- Au1 In1 Ni2 (P4/mmm, no. 123): r2SCAN (remark: metallic, and in good metals electrons carry most of the heat) electronic thermal conductivity at 300 K from the Wiedemann–Franz law (PBEsol) 66 W/m·K, B/G 2.51, P-wave velocity VP 4.50 km s⁻¹, transverse elastic wave velocity vt 2.30 km s⁻¹, mean acoustic wave velocity 2.57 km s⁻¹, TD 315 K, minimum lattice contribution to the thermal conductivity 0.86 W/m·K
- Mg30 O32 V1 Zn1 (P4/mmm, no. 123): r2SCAN+U avg. Bader charge (Mg) 1.74 e, avg. Bader charge (Zn) 1.30 e, avg. Bader charge (V) 1.44 e, avg. Bader charge (O) -1.72 e
- Al4 Ir1 Y1 (Cmcm, no. 63): r2SCAN interband contribution to ε2 at 0.5 eV 50, interband contribution to ε2 at 0.75 eV 46, interband contribution to ε2 at 1 eV 41, interband contribution to ε2 at 1.25 eV 31, interband contribution to ε2 at 1.5 eV 26, interband contribution to ε2 at 2 eV 20
- Bi1 Sb2 Sc6 Se3 (C2/m, no. 12): r2SCAN (remark: metallic, and in good metals electrons carry most of the heat) B/G 1.63, P-wave velocity VP 4.88 km s⁻¹, transverse elastic wave velocity vt 2.84 km s⁻¹, mean acoustic wave velocity 3.15 km s⁻¹, TD 329 K, minimum lattice contribution to the thermal conductivity 0.72 W/m·K
- Al6 Ni6 Sc1 (Immm, no. 71): r2SCAN ρ × λ (worst axis) 25.4 ×10⁻¹⁶ Ω m², current spin polarization 7 %
- Ag2 Mg1 Sr5 (I4/mcm, no. 140): r2SCAN Sr 4d PDOS at EF (states/eV/Sr atom) 0.76, Ag 4d PDOS at EF (states/eV/Ag atom) 0.022
- Y11Mg9Pt4 (Cmmm): r2SCAN density of states at the Fermi level with spin-orbit coupling 0.86 per eV per atom, cohesive energy including spin-orbit coupling 3.93 eV atom⁻¹
- In6 Mg1 Zr1 (P4/mmm, no. 123): r2SCAN electronic density of states at the Fermi level N(EF) 0.43 per eV per atom
- B1 Pd2 Pt1 (Imm2, no. 44): r2SCAN electronic density of states at the Fermi level N(EF) 0.35 per eV per atom
- C14H12N6O6Zn (P21/c): r2SCAN+rVV10 shifted to the HSE06 gap refractive index at 589 nm at 4° to the c axis 1.77, real part of the refractive index for E ∥ b at 589 nm 1.92, refractive index (589 nm, nearly ⊥ bc plane) 2.13
- Br6 Cr1 Mn1 (C2/m, no. 12): r2SCAN+U+rVV10 Js 0.36 T, spin polarisation P(EF) 100 %
- SnIBr (tin(II) bromide iodide) (P3m1, no. 156), Sn-119 Moessbauer spectrometry: r2SCAN+rVV10 isomer shift (IS) at the Sn site relative to CaSnO3 or SnO2 4.15 mm/s, quadrupole splitting ΔEQ of Sn -0.08 mm/s, principal component of the electric field gradient at the tin site 0.94 ×10²¹ V/m², EFG asymmetry parameter η at the Sn site 0.00